Calculated properties

Task: estimate the rev-vdW-DF2 result for adsorbed CHCHCHCC on NiSi(111) (mixed Ni/Si termination, 13.0 Si/nm² preadsorbed) (surface cell area 1.16 nm²).
Answer: nearest-neighbour C_ads–Si_surf distance 1.82 Å, maximum C-C bond length within the adsorbate 1.42 Å and longest C-H bond length in the adsorbate 1.10 Å

Task: estimate the B2GP-PLYP-D3(BJ)//ωB97X-D3(BJ) result for the gas-phase dissociative ionization e⁻ + TaCl(OEt) → Ta(OEt) + Cl⁺ + 2 e⁻ (remark: not checked against measurements; a ground state's spin is unsure; spin-contaminated).
Answer: thermodynamic energy threshold E_thr at 0 K 18.37 eV

Q: What does HSE06-D3(BJ)//r²SCAN+rVV10 give for the etch step *Al + *OH + HF(g) → *Al-F + H2O(g) (HF turning OH into H2O; once the site has reacted with 1 HF) on clean (0001)-oriented α-Al2O3 slab (1.37 nm² surface cell) (remark: not checked against measurements; a surface atom is also pulled from its site)?
A: The overall reaction energy, separated reactants to separated products is 1.73 eV and the reaction energy with products still adsorbed, relative to the separated reactants is 0.46 eV.

Task: estimate the transition-state theory on rev-vdW-DF2//r²SCAN+rVV10 (no better than guessing on published processes) result for the initial uptake of tetrakis(tert-butoxo)hafnium after the inhibitor 3-hexyne (100 Pa; a full layer wherever it stays) on W(110) (bare) against a-Si3N4 terminated by NH2 at 4.3 per nm² and NH at 4.3 per nm² (precursor partial pressure 10 Pa) (remark: this method missed its lab check on sticking probabilities; first steps on ideal surfaces, not a film's selectivity; one patch of a glass that a learned potential made; the slab has a lower form; this approach missed its lab check on selectivity; uptake on W(110) is rough).
Answer: base-10 logarithm of the uptake rate on W(110) relative to Si3N4 at 150 °C -32.1, base-10 logarithm of the uptake rate on W(110) relative to Si3N4 at 250 °C -26.1 and base-10 logarithm of the uptake rate on W(110) relative to Si3N4 at 350 °C -21.9

Task: estimate the transition-state theory on r²SCAN+rVV10 result for the reaction [C4H10O3P]* + Mo(CO)6 → [C4H10O3P]Mo(CO)5* + CO at a full inhibitor layer of butylphosphonic acid (bound by BuPO3H2 → PC4H10O3* + ½ H2; 5.9 per nm²) on bare (110) face of molybdenum (1.54 nm² surface unit cell, gas-phase pressure of 10 Pa) (remark: not checked against measurements; from a constrained structure, not a true saddle; the final products' energy is unknown; with estimated vibrations).
Answer: log10 of the net rate per site in s⁻¹ at 150 °C, for this reaction in the absence of competing ones -73.4, log10 of the net rate per site in s⁻¹ at 250 °C, for this reaction in the absence of competing ones -60.1 and log10 of the net rate per site in s⁻¹ at 350 °C, for this reaction in the absence of competing ones -51.0

Task: estimate the PBEsol + Landauer transport result for the asymmetric [111] tilt grain boundary in fcc Ir with misorientation angle 19.1° and boundary planes (-1 5 -4)/(-1 2 -1) (remark: the same calculation in r2SCAN missed its lab check).
Answer: resistance-area product 0.594 fΩ m², electron reflection coefficient R (mean), (-1 5 -4) side incidence 54.6 %, electron reflection coefficient R (mean), (-1 2 -1) side incidence 54.3 % and Landauer conductance per unit cross-sectional area 0.9164 ×10¹⁵ S/m²

Task: estimate the scalar-relativistic r²SCAN result for the Cl–Lu pair (neutral atoms, isolated) (lowest electronic state identified).
Answer: energy of the highest occupied orbital at an internuclear distance of 0.3 Å -5.06 eV, energy of the highest occupied orbital at an internuclear distance of 0.35 Å -4.86 eV, energy of the highest occupied orbital at an internuclear distance of 0.4 Å -4.05 eV, energy of the highest occupied orbital at an internuclear distance of 0.45 Å -3.45 eV, energy of the highest occupied orbital at an internuclear distance of 0.5 Å -3.81 eV and energy of the highest occupied orbital at an internuclear distance of 0.6 Å -4.74 eV

Task: estimate the r²SCAN+rVV10 result for a 6-atom Au cluster on α-cristobalite SiO2(101) with 4.9 F per nm² (lowest heaped or upright form).
Answer: minimum intra-cluster Au-Au bond length 2.59 Å, distance to the nearest surface F atom 2.86 Å, total Bader charge of the cluster 0.08 e, Σm_Hirshfeld over the cluster atoms (spin only) 0.0 Bohr magnetons and adhesion energy relative to the free cluster frozen in its supported geometry (positive = bound) 0.84 eV

Q: What does one-shot HSE06 on r²SCAN+rVV10 orbitals and geometries give for an m-Hf0.5Zr0.5O2 (-111) slab in vacuum (P21/c, 5 cation layers) (alternating Hf/Zr layers, coverage of 6 H2O per 44 Å² surface cell on each side) (remark: the same calculation in r2SCAN+rVV10 missed its lab check)?
A: The E_surf (mean of both faces, relative to the crystal and free H2O at 0 K) is -0.68 J m-2 and the reaction energy per H2O taken up by the bare film (negative if exothermic) is -0.806 eV.

Q: What does RPBE give for an ordered alloy with B substituting for 1 of 8 Al atoms in AlN (space group P6_3mc) (hexagonal wurtzite, P3m1-symmetric Al7BN8 simulation cell with no net charge)?
A: The average lattice constant a (per host unit cell) is 3.086 Å and the average lattice parameter c referred to the host unit cell is 4.928 Å.

Q: What does r²SCAN give for t-ZrO2:Sr (P42/nmc) with 3.12% Sr on the cation sublattice and 1.56% charge-compensating V_O on the O sublattice (zero external stress, random alloy modelled by one Zr31SrO63 SQS) (remark: the same calculation in r2SCAN+rVV10 missed its lab check; functionals disagree widely)?
A: The mean static dielectric constant at fixed strain is 66.1, the minimum principal static dielectric constant (clamped, constant strain) is 24.2, the intermediate principal clamped static permittivity ε^S is 86.3 and the maximum principal static dielectric constant, strain-clamped is 87.8.

Task: estimate the r²SCAN+rVV10 result for the etch step (*Ge)2GeBr2 + HBr(g) → (*Ge)GeBr3 + *GeH (HBr breaking the Ge-Ge back bond; once the site has reacted with 1 Br2) on Ge(111) with one Br on each top Ge atom (1.25 nm² surface cell) (remark: an adsorbed atom starts beneath the surface; includes the strain of a crowded layer; other bonds change too).
Answer: ΔZPE of reaction (separated reactants → product) 0.04 eV

Q: What does ωB97M-V//ωB97X-D3(BJ) give for the unimolecular decomposition of TaOCl3(g) to TaOCl2(g) and Cl(g) (remark: not checked against measurements)?
A: The bond dissociation energy at 0 K is 4.83 eV.

Task: estimate the r²SCAN ΔSCF on r²SCAN+rVV10 geometries result for an O atom (in ClMoO2; bonded to Mo, and to Hf of the surface; one of 2 alike) of the adsorbed product of the step O-H* + MoO2Cl2 → O-MoO2Cl* + HCl on hydroxylated (-111) surface of monoclinic HfO2 with 2.3 terminal and 2.3 bridging OH groups per nm² (θ = 0.76 nm⁻²) (remark: not checked against measurements; the product may have lower forms).
Answer: O 1s binding energy shift relative to O bonded to Mo in gas-phase MoO2Cl2 -2.42 eV, initial-state contribution to the oxygen 1s chemical shift from oxygen bonded to molybdenum in MoO2Cl2 vapour -0.98 eV and O 1s BE shift due to final-state effects, referenced to O bound to Mo in MoO2Cl2 vapor -1.44 eV

Q: What does PBEsol ΔSCF on r²SCAN geometries give for the point defect Mg(Sc) in cubic O3Sc2 (space group Ia-3) (charge -1, on the Sc site with 6 O at 2.12 Å, atom: O with 3 Sc at 2.05 to 2.13 Å and 1 Mg at 2.13 Å, 2.1 Å from the defect) (remark: such values missed their lab check)?
A: The O 1s core-level binding energy shift from the defect-free crystal is -0.47 eV.

Task: estimate the r²SCAN result for Li migration by the interstitial mechanism in Ti2N (space group P42/mnm).
Answer: magnetic moment of Li in the lowest-energy state 0.0 Bohr magnetons, relaxation volume Ω_rel of the lowest-energy state 6.9 Å^3, closest Li-Ti contact in the lowest-energy structure 2.13 Å and closest Li-N contact in the lowest-energy structure 2.13 Å